First-principles data

r2SCAN+rVV10 run on monoclinic SiSbTe3 [P2_1/m] finished: avg. NN distance at the Si site (6 neighbors) = 2.858 Å
r²SCAN run on monoclinic ordered Si0.5Sn0.5O2 [P2_1/c] finished: avg. NN distance at the Si site (6 neighbors) = 1.817 Å